Computed values

Formula & System & Theory & Result \\
\hline
gaseous SiF2(NEtMe)⁻ & singlet, anion of: (ethylmethylamido)difluorosilicon & ωB97X-D3(BJ) & zero-point vibrational energy 3.133 eV \\
gaseous WOS2 & name: oxodisulfidotungsten & ωB97X-D3(BJ) & zero-point vibrational energy 0.176 eV \\
gaseous ZrOI2 & name: diiodooxozirconium & ωB97X-D3(BJ) & zero-point vibrational energy 0.110 eV \\
gaseous ScF3 & name: scandium trifluoride & ωB97X-D3(BJ) & zero-point vibrational energy 0.154 eV \\
gaseous Al(NCO)3 & name: tris(isocyanato)aluminium & ωB97X-D3(BJ) & zero-point vibrational energy 1.143 eV \\
gaseous SnH(NMe2)2⁺ & singlet, cation of: bis(dimethylamido)hydridotin & ωB97X-D3(BJ) & zero-point vibrational energy 4.699 eV \\
gaseous FeF(CO) & name: carbonylfluoroiron & ωB97X-D3(BJ) & zero-point vibrational energy 0.255 eV; lowest normal-mode frequency (harmonic) 51 1/cm; highest ν_harm 2127 1/cm \\
gaseous Mn(allyl)⁺ & sextet, cation of: (allyl)manganese & ωB97X-D3(BJ) & zero-point vibrational energy 1.882 eV \\
gaseous CCl⁻ & triplet, anion of: chloromethylidyne radical & ωB97X-D3(BJ) & zero-point vibrational energy 0.031 eV; harmonic frequency 502 1/cm \\
gaseous GeH2(C2H4)⁺ & doublet, cation of: (ethylene)dihydridogermanium & ωB97X-D3(BJ) & zero-point vibrational energy 1.863 eV \\
gaseous Mo(C6H6)⁺ & doublet, cation of: (benzene)molybdenum & ωB97X-D3(BJ) & zero-point vibrational energy 2.805 eV \\
gaseous AlMe2F⁺ & doublet, cation of: fluorodimethylaluminium & ωB97X-D3(BJ) & zero-point vibrational energy 1.956 eV \\